Tl2ZnGeSe4 (I-42m), (100) surface, 7.9 Å film
functional: DFT (PBEsol)
ionization energy: 5.71 eV